DFT results

SnSSe (space group P63mc), sheet, 2 layers by rev-vdW-DF2 (remark: doubtful) -> E_vac − E_CBM 5.82 eV
CuPt-ordered InGaAs2 (space group R3m), (11-20) surface, 6.2 Å film by GGA-PBEsol -> E_vac − E_CBM 4.71 eV
In4AlN2Sb3 (11-20) surface (space group R3m), 4.1 Å film by GGA-PBE -> E_vac − E_CBM 3.89 eV
Sn2SSe3 (space group Pm), sheet, 3 layers by r2SCAN+D3(BJ) (remark: doubtful) -> E_vac − E_CBM 5.44 eV
SnSi2Ge3 (1 0 0) surface (space group I-4m2), 4.0 Å film, hydrogen-capped by PBE0@PBE -> E_vac − E_CBM 2.56 eV
InS (space group P6_3/mmc), isolated sheet, 3 layers by vdW-DF-C09 -> E_vac − E_CBM 4.74 eV
BiSbSe3 (0 1 0) surface (space group Cc), 11.2 Å film by GGA-PBE -> E_vac − E_CBM 3.76 eV
InN (space group F-43m), (110) surface, 7.1 Å film by GGA-PBE -> E_vac − E_CBM 4.65 eV; vs experiment: InN (P63mc): electron affinity = 5.8 eV
chalcopyrite CuAlS2 (space group I-42d), (110) surface, 7.4 Å film by r²SCAN -> E_vac − E_CBM 3.55 eV
chalcopyrite ZnGeP2 (1 1 0) surface (space group I-42d), 5.8 Å film by HSE -> E_vac − E_CBM 4.95 eV; vs experiment: ZnGeP2 (I-42d): electron affinity = 3.5 eV
WAsBr, P_{As} in a sheet, under +2% of biaxial strain in its plane, 1 in 12 by HSE (remark: doubtful) -> E_vac − E_CBM 4.85 eV
δ-H4NBr (1 1 0) surface, 8.4 Å film by TPSS -> E_vac − E_CBM 1.57 eV